Crystal & Space group & Case & Functional & Remark & Result \\
\hline
CH$_3$NH$_2$ on Ru(0001) & - & - & optB88-vdW//rev-vdW-DF2 & the same calculation in rev-vdW-DF2 missed its lab check on binding energies & harmonic ΔG$_{ads}$ at 200 °C, 10 Pa -0.13 eV; harmonic ΔG$_{ads}$ at 300 °C, 10 Pa 0.12 eV; harmonic ΔG$_{ads}$ at 400 °C, 10 Pa 0.36 eV \\
Sn in place of one Pd atom 4.5 Å below the Pd(111) surface & - & - & rev-vdW-DF2 & this method missed its lab check on pure metals & substitutional defect formation energy with chemical potentials from solid α-Sn and solid Pd -2.22 eV \\
gas-phase reaction SiF3(NEtMe) → SiF2(NEtMe) + F & - & - & a collision-limit estimate on CCSD(T)//PBE0-D3(BJ) & not checked against measurements & maximum possible log10 k∞ at 200 °C, k∞ in s⁻¹ -57.7; maximum possible log10 k∞ at 300 °C, k∞ in s⁻¹ -44.6; maximum possible log10 k∞ at 400 °C, k∞ in s⁻¹ -35.3 \\
amorphous phase of In-Ga-Zn-O with 1:1:4 cation stoichiometry & - & 12 O atoms (those within 4 Å of the defect) at an O vacancy (charge 0; the missing O was bonded to 4 Zn; nearest metals Zn at 1.7 Å, Zn at 1.9 Å, Zn at 1.9 Å, Zn at 3.0 Å and In at 3.4 Å) & r²SCAN & not checked against measurements; a learned potential made the glass & average O 1s XPS binding-energy shift (initial-state approximation, referenced to the same atoms without the defect) -0.06 eV \\
amorphous SiO2 with 4.1 F per nm² & - & etch step (*O)2SiF2 + CF4(g) → (*O)SiF3 + *OCF3 (CF4 breaking the Si-O back bond), at the Si that starts bonded to F at 1.56, F at 1.58, O at 1.60 and O at 1.61 Å, whose 1.61 Å bond breaks, 1.45 nm² cell & r2SCAN+rVV10 & not checked against measurements; an adsorbed atom ends beneath the surface; one patch of a glass that a learned potential made; one site of one small amorphous model; the surface is metastable, as it has a lower form & reaction energy at the most favourable site found (product relative to separated reactants) -0.02 eV \\
an isolated pair of neutral N and Kr atoms & - & lowest electronic state found, relative to the separate atoms & scalar-relativistic Hartree-Fock & not checked against measurements & pair interaction energy at an interatomic distance of 2.6 Å 0.478 eV; pair interaction energy at an interatomic distance of 2.8 Å 0.251 eV; pair interaction energy at an interatomic distance of 3 Å 0.130 eV; pair interaction energy at an interatomic distance of 3.25 Å 0.056 eV \\
HfO$_2$ in the orthorhombic Pbcn structure with 6.25% La and 6.25% Ta substitution on the cation sublattice & - & relaxed lattice parameters and positions (zero stress), one Hf$_{28}$La$_2$Ta$_2$O$_{64}$ SQS, no configurational averaging & r2SCAN+rVV10 & - & mean q$_B$(La) 2.17 e; mean q$_B$(Hf) 2.73 e; mean q$_B$(Ta) 3.04 e; mean q$_B$(O) -1.36 e \\
3R-stacked bilayer MoSe$_2$ (AbA BcB) & - & compressive normal stress of 1 GPa across the layers, letters run bottom to top, capital letters denote anions & HSE06 on r2SCAN+rVV10 geometries & not checked against measurements & Γ-point valence band edge referenced to the upper vacuum level -5.517 eV; contribution of layer 1 from the bottom to the valence band maximum 47 %; contribution of layer 2 from the bottom to the valence band maximum 53 %; vacuum-aligned CBM at K (top-side vacuum reference) -3.880 eV; CBM weight on layer 1 from the bottom 100 %; CBM weight on layer 2 from the bottom 0.00 % \\
the CsCl-type NiAl(110) / 4 atomic planes of W2N (fcc metal with ordered N in half of its octahedral holes)(001) / CsCl-type NiAl(110) junction & - & listed from the bottom up, matched at 3:2:3 surface cells, strained by up to 3.7%, each crystal's close-packed rows turned from the last one's by 11° then 11° & RPBE & the same calculation in r2SCAN missed its lab check; an idealized interface & work of adhesion at the upper W$_2$N/NiAl interface 2.25 J m-2 \\
gas-phase dissociative electron attachment e⁻ + V(OiPr)2 → V(OiPr)⁻ + OiPr & - & - & ωB97M-V//ωB97X-D3(BJ) & not checked against measurements & thermochemical threshold E$_{th}$(0 K) 4.01 eV \\
the reaction CH3CH2OH* → CH3CHOH* + H* on Mo(110) & - & - & RPBE//rev-vdW-DF2 & - & activation energy from the adsorbed reactant 0.78 eV; transition-state energy referenced to the vapour-phase reactant 0.65 eV \\
bixbyite In$_2$O$_3$ & - & point defect H$_{O}$, net charge +1 per defect, number density 1 x 10^20/cm^3, scattering by free charge carriers excluded & PBEsol (partly with r2SCAN force constants) + T-matrix and Boltzmann transport & the same calculation in r2SCAN missed its lab check on dopants that give free carriers; rough, as an atom is too loosely held to be harmonic & mode-averaged phonon scattering rate at 0.5 THz due solely to defect-induced mass disorder 0.00028 ns⁻¹; mode-averaged phonon scattering rate at 1 THz due solely to defect-induced mass disorder 0.0042 ns⁻¹; mode-averaged phonon scattering rate at 1.5 THz due solely to defect-induced mass disorder 0.020 ns⁻¹; mode-averaged phonon scattering rate at 2 THz due solely to defect-induced mass disorder 0.060 ns⁻¹; mode-averaged phonon scattering rate at 3 THz due solely to defect-induced mass disorder 0.19 ns⁻¹; mode-averaged phonon scattering rate at 4 THz due solely to defect-induced mass disorder 0.23 ns⁻¹ \\
interstitial N at the coincidence interface of Si-terminated CoSi2(111) with bcc Ta(110) & - & one solute atom per 1.22 nm², matched at 5:8 surface cells, rotated by 24.7°, Ta strained by 0.5% and -1.5% & r²SCAN & not checked against measurements; an idealized interface, with no sites tried inside the Ta; the conductor would break within itself first & free-surface segregation energy (interstitial, bulk CoSi$_2$ reference, solute on the CoSi$_2$ fracture face, negative = binding) -1.32 eV \\
LaMgAg & P$\bar{6}$2m, No. 189 & at the r2SCAN equilibrium geometry & LAK + Boltzmann transport with a constant mean free path & not checked against measurements & relative resistivity change in a transverse magnetic field (orbital effect, averaged over three axes, B times mean free path of 100 T nm) 2.2 %; relative resistivity change in a transverse magnetic field (orbital effect, averaged over three axes, B times mean free path of 1000 T nm) 64 %; orbital magnetoresistance with field parallel to current (average of three axes, B times mean free path = 100 T nm) 1.2 %; orbital magnetoresistance with field parallel to current (average of three axes, B times mean free path = 1000 T nm) 24 % \\
fluorinated silica glass (SiOF) at 7 at.% F (simulated as Si$_{36}$F$_8$O$_{68}$) & - & reaction Si-F + H2 → Si-H + HF of one molecule with one Si-F bond, one 1.59 Å bond selected for low TS energy, d(Si–F) = 1.59 Å and d(Si–O) = 1.61, 1.61, 1.61 Å at the attacked Si, leaving F bonded to 1 Si & rev-vdW-DF2 on r2SCAN+rVV10 geometries & not checked against measurements; the glass is a bond-switching model & reactant complex energy with respect to the isolated molecule and the empty glass -0.11 eV \\
hexagonal GaN & - & point defect Mo$_{i}$ & r²SCAN & - & Bader charge of the Mo atom in charge state +4 1.64 e; Bader charge of the Mo atom in charge state +3 1.46 e; Bader charge of the Mo atom in charge state +2 1.14 e; Bader charge of the Mo atom in charge state +1 0.77 e \\